First-principles data

Q: What does r2SCAN give for TiNiGe (Pnma) (+2% uniaxial strain along [010], other dimensions held)?
A: The lowest q = 0 optical phonon frequency ν_opt (minus sign if imaginary) is 103.5 cm⁻¹.